Relaxed structures from a DFT study of P on Si's site next to Si on Hf's site in HfSiO4 (I41/amd)

They can include metastable forms, forms that only their symmetry keeps from distorting, and reference structures, such as a clean host or a free molecule. Many lattices were held, and may come from another functional. Learned potentials proposed many of the starting structures, and made any amorphous part.

A supercell with the defect (29 Hf, 120 O, 1 P and 30 Si atoms, net moment 1 μB), relaxed in HSE06:
180
Lattice="9.8718 3.2906 8.9562 3.2906 -9.8718 -8.9562 -3.2906 9.8718 -8.9562" pbc="T T T"
O 0.006 0.438 -16.757
Si -0.003 1.649 -15.672
O 1.235 -1.643 -15.277
O 1.209 1.658 -14.589
Hf 3.283 1.639 -14.184
O 3.257 -0.421 -13.753
O -0.012 3.725 -13.101
Si 3.292 -1.647 -12.69
Hf 0.004 1.654 -12.687
O 2.065 -4.95 -12.269
O 2.082 1.663 -12.275
O 4.513 1.652 -12.289
O 4.516 -1.654 -11.613
O 2.086 -1.647 -11.594
Si 3.279 -4.938 -11.192
Si 3.299 1.663 -11.195
Hf 0.02 4.942 -11.182
O -0.002 0.433 -10.786
O 6.585 0.43 -10.802
O -0.01 2.857 -10.785
O 6.597 2.852 -10.799
O 3.272 -6.146 -10.104
O 3.265 -3.726 -10.108
O 3.3 0.428 -10.132
O 3.301 2.86 -10.101
Hf 3.286 -8.227 -9.699
Hf 3.285 -1.642 -9.705
Si -0.005 1.646 -9.701
Si 6.591 1.643 -9.711
Hf 3.293 4.979 -9.637
O 5.371 -1.653 -9.291
O 1.208 -1.648 -9.29
O -1.215 4.946 -9.275
O 1.202 4.907 -9.298
O 5.388 4.899 -9.304
O 5.354 -4.934 -8.629
O 1.206 1.634 -8.618
O 5.382 1.634 -8.626
O 7.803 1.644 -8.627
O -1.214 8.212 -8.633
Hf 3.265 -4.937 -8.215
Si 6.582 -1.649 -8.206
Hf 3.295 1.636 -8.222
Si 0.007 4.937 -8.203
Si 6.578 4.947 -8.204
O 3.286 -7.007 -7.796
O 3.277 -2.869 -7.798
O 3.291 -0.448 -7.81
O 3.317 6.037 -7.839
O 3.287 3.629 -7.741
O 6.58 -2.864 -7.129
O 6.588 -0.435 -7.131
O 0 3.72 -7.123
O 6.589 3.735 -7.121
O 0.02 6.147 -7.118
O 6.538 6.172 -7.129
Hf 6.569 -4.94 -6.712
Si 3.288 -1.652 -6.719
Hf 0.006 1.646 -6.715
Hf 6.59 1.65 -6.727
Si 3.296 4.903 -6.724
Hf 0.053 8.23 -6.733
O 2.061 -4.935 -6.309
O 4.487 -4.933 -6.312
O 2.072 1.606 -6.295
O 4.517 1.611 -6.3
O 8.673 1.651 -6.31
O 4.535 8.251 -6.061
O 2.049 8.243 -6.033
O 4.503 -1.652 -5.642
O 2.075 -1.643 -5.636
O 8.662 -1.65 -5.644
O 2.087 4.917 -5.612
O 4.499 4.91 -5.61
O 8.653 4.939 -5.638
Si 3.279 -4.933 -5.223
Hf 6.581 -1.644 -5.241
Si 3.296 1.622 -5.231
Si 9.897 1.65 -5.237
Hf 0.007 4.941 -5.224
Hf 6.574 4.937 -5.222
P 3.295 8.221 -5.19
O 6.581 -6.147 -4.825
O 6.58 -3.721 -4.809
O -0.016 0.429 -4.807
O 6.593 0.435 -4.827
O -0.003 2.856 -4.812
O 6.58 2.863 -4.815
O -0.027 6.999 -4.796
O 6.618 7.012 -4.793
O 9.886 0.437 -4.15
O 3.309 7.041 -4.168
O 3.279 -3.719 -4.143
O 9.874 -3.727 -4.138
O 3.293 0.422 -4.134
O 3.295 2.837 -4.142
O 9.886 2.862 -4.148
O 3.306 9.391 -4.148
Si 6.583 -4.942 -3.725
Hf 3.287 -1.651 -3.719
Hf 9.872 -1.641 -3.742
Si -0.01 1.646 -3.728
Si 6.585 1.643 -3.746
Hf 3.287 4.894 -3.748
Si 6.596 8.229 -3.714
O 7.797 -1.615 -3.357
O 1.213 -1.637 -3.315
O 5.367 -1.616 -3.337
O 1.21 4.934 -3.309
O 5.363 4.946 -3.316
O 7.794 4.934 -3.318
O 7.813 -4.959 -2.671
O 5.359 -4.942 -2.663
O 7.793 1.653 -2.654
O 5.367 8.225 -2.65
O 1.207 1.647 -2.649
O 5.379 1.635 -2.65
O 7.8 8.231 -2.626
Si 6.588 -1.7 -2.284
Hf 9.885 1.656 -2.25
Hf 9.854 -4.933 -2.226
Hf 3.282 1.627 -2.24
Si 6.58 4.96 -2.243
Hf 3.294 8.219 -2.203
O 3.332 -2.848 -1.814
O 9.801 -2.843 -1.801
O 3.297 -0.433 -1.828
O 9.851 -0.418 -1.836
O 3.293 3.713 -1.832
O 3.286 6.141 -1.846
O 6.628 -2.897 -1.239
O 6.626 -0.466 -1.159
O 6.575 3.742 -1.159
O 6.579 6.158 -1.151
O 6.574 10.306 -1.161
Hf 6.585 1.714 -0.785
Si 3.282 4.932 -0.752
Si 3.332 -1.632 -0.718
Si 9.806 -1.613 -0.741
Hf 6.595 8.236 -0.741
O 11.09 -4.914 -0.322
O 2.085 1.647 -0.34
O 4.52 1.632 -0.332
O 8.656 1.653 -0.344
O 4.502 8.222 -0.336
O 8.545 -1.493 0.331
O 4.498 4.936 0.329
O 8.649 4.93 0.334
O 4.509 -1.552 0.389
O 10.999 -1.649 0.359
Si 6.787 -1.253 0.4
Si 3.296 1.644 0.745
Si 9.867 1.645 0.747
Hf 6.603 11.52 0.747
Hf 6.576 4.942 0.758
O 6.664 0.382 1.08
O 6.578 2.814 1.144
O 6.583 7.009 1.158
O 6.581 9.438 1.155
O 3.275 0.445 1.842
O 9.861 0.432 1.836
O 3.299 2.864 1.819
O 9.863 2.856 1.831
Si 6.598 1.587 2.213
Si 6.587 8.226 2.237
Hf 9.859 -1.637 2.291
O 5.367 4.933 2.645
O 7.789 4.93 2.645
O 5.379 1.575 3.286
O 7.797 1.599 3.306
O 7.797 8.223 3.32
Hf 9.882 1.65 3.734
Si 6.579 4.935 3.731
O 9.919 -0.425 4.164
O 6.585 3.706 4.795
Hf 6.583 1.661 5.21
O 8.657 1.639 5.627
O 8.649 4.94 6.312
Si 9.868 1.649 6.717
O 9.866 2.864 7.796
